Simulation summary

Calculations on an H atom (neighbours In at 1.88 Å (which has 4 O), In at 2.01 Å (5 O), In at 2.15 Å (5 O); nearest O at 2.45 and 2.54 Å) at an O vacancy with one H 3.5 Å away (charge 0; as H on metal; the missing O was bonded to 3 In; the metals nearest to the vacant site are In at 2.0 Å, In at 2.3 Å, In at 2.5 Å, In at 2.8 Å and Zn at 3.4 Å) in non-crystalline In–Ga–Zn oxide with [In]:[Ga]:[Zn] = 5:1:6 with r2SCAN (remark: not checked against measurements; a learned potential made the glass; it may ionize in a larger cell; this form is never the stable one in HSE06) yield a ¹H Fermi contact hyperfine coupling of 22.6 MHz, a weakest principal hyperfine coupling to the hydrogen-1 nucleus of 21.5 MHz, an intermediate-magnitude principal value of the ¹H hyperfine tensor of 21.8 MHz and a principal ¹H hyperfine coupling constant of greatest magnitude of 24.4 MHz.
With r2SCAN, we obtain for an H atom (neighbours Ga at 1.61 Å (which has 3 O), Zn at 1.92 Å (3 O); nearest O at 2.77 and 2.78 Å) at an O vacancy holding one H (charge 0; as H on metal; the missing O was bonded to 2 Ga and 1 Zn; nearest metals Ga at 1.7 Å, Zn at 2.0 Å, Ga at 2.9 Å, Zn at 3.0 Å and Zn at 3.3 Å) in amorphous GaZnO_x (Ga/Zn = 1/5) (remark: not checked against measurements; a learned potential made the glass; it may ionize in a larger cell; this form is never the stable one in HSE06) a ¹H Fermi contact hyperfine coupling of 20.5 MHz, a weakest principal hyperfine coupling to the hydrogen-1 nucleus of 18.6 MHz, an intermediate-magnitude principal value of the ¹H hyperfine tensor of 18.9 MHz and a principal ¹H hyperfine coupling constant of greatest magnitude of 24.0 MHz.
Calculations on an H atom (neighbours Zn at 1.67 Å (which has 3 O), Zn at 1.70 Å (3 O); nearest O at 2.47 and 2.49 Å) at an O vacancy holding one H (charge 0; as H on metal; the missing O was bonded to 2 Ga and 2 Zn; nearest metals Zn at 1.7 Å, Zn at 2.0 Å, Ga at 2.2 Å, Ga at 2.4 Å and Zn at 3.4 Å) in InGaZnO4 in the amorphous state with LAK on r²SCAN geometries (remark: not checked against measurements; a learned potential made the glass; this form is never the stable one in HSE06) yield a ¹H Fermi contact hyperfine coupling of 11.4 MHz, a weakest principal hyperfine coupling to the hydrogen-1 nucleus of 10.0 MHz, an intermediate-magnitude principal value of the ¹H hyperfine tensor of 10.8 MHz and a principal ¹H hyperfine coupling constant of greatest magnitude of 13.5 MHz.
With r2SCAN, we obtain for an H atom (neighbours Zn at 1.65 Å (which has 4 O), In at 1.85 Å (4 O); nearest O at 2.57 and 2.69 Å) at an O vacancy with one H 2.4 Å away (charge 0; as H on metal; the missing O was bonded to 2 In and 1 Zn; the metals nearest to the vacant site are In at 1.8 Å, Zn at 1.8 Å, In at 2.4 Å, In at 3.1 Å and Zn at 3.7 Å) in amorphous In-Zn oxide (In:Zn = 1:2) (remark: not checked against measurements; a learned potential made the glass; this form is never the stable one in HSE06) a ¹H Fermi contact hyperfine coupling of 21.8 MHz, a weakest principal hyperfine coupling to the hydrogen-1 nucleus of 20.1 MHz, an intermediate-magnitude principal value of the ¹H hyperfine tensor of 20.3 MHz and a principal ¹H hyperfine coupling constant of greatest magnitude of 25.1 MHz.
With r2SCAN, we obtain for an H atom (neighbours Zn at 1.68 Å (which has 3 O), Zn at 1.72 Å (3 O); nearest O at 2.60 and 2.82 Å) at an O vacancy holding one H (charge 0; as H on metal; the missing O was bonded to 1 Ga and 3 Zn; nearest metals Zn at 1.9 Å, Zn at 2.1 Å, Ga at 2.1 Å, Zn at 3.0 Å and Ga at 3.3 Å) in amorphous GaZnO_x (Ga/Zn = 1/1) (remark: not checked against measurements; a learned potential made the glass; the structure isn't a minimum in HSE06; it may ionize in a larger cell; this form is never the stable one in HSE06) a ¹H Fermi contact hyperfine coupling of 14.4 MHz, a weakest principal hyperfine coupling to the hydrogen-1 nucleus of 13.1 MHz, an intermediate-magnitude principal value of the ¹H hyperfine tensor of 13.2 MHz and a principal ¹H hyperfine coupling constant of greatest magnitude of 16.9 MHz.
Calculations on an H atom (neighbours Ga at 1.61 Å (which has 3 O), In at 2.07 Å (4 O); nearest O at 2.46 and 2.53 Å) at an O vacancy holding one H (charge 0; as H on metal; the missing O was bonded to 2 In and 2 Ga; nearest metals In at 1.8 Å, Ga at 2.1 Å, In at 2.5 Å, Ga at 2.9 Å and In at 3.0 Å) in amorphous InGaO_x (In/Ga = 2/1) with LAK on r²SCAN geometries (remark: not checked against measurements; a learned potential made the glass; it may ionize in a larger cell; this form is never the stable one in HSE06) yield a ¹H Fermi contact hyperfine coupling of 96 MHz, a weakest principal hyperfine coupling to the hydrogen-1 nucleus of 89.0 MHz, an intermediate-magnitude principal value of the ¹H hyperfine tensor of 92.0 MHz and a principal ¹H hyperfine coupling constant of greatest magnitude of 107 MHz.
Calculations on an H atom (neighbours Ga at 1.66 Å (which has 3 O), Ga at 1.84 Å (4 O); nearest O at 2.69 and 2.72 Å) at an O vacancy holding one H (charge 0; as H on metal; the missing O was bonded to 1 In and 2 Ga; nearest metals Ga at 1.7 Å, Ga at 2.1 Å, In at 3.0 Å, Ga at 3.2 Å and Ga at 3.3 Å) in non-crystalline In–Ga–Zn oxide with [In]:[Ga]:[Zn] = 1:4:1 with r2SCAN (remark: not checked against measurements; a learned potential made the glass; it may ionize in a larger cell; this form is never the stable one in HSE06) yield a ¹H Fermi contact hyperfine coupling of 9.5 MHz, a weakest principal hyperfine coupling to the hydrogen-1 nucleus of 7.6 MHz, an intermediate-magnitude principal value of the ¹H hyperfine tensor of 8.1 MHz and a principal ¹H hyperfine coupling constant of greatest magnitude of 12.9 MHz.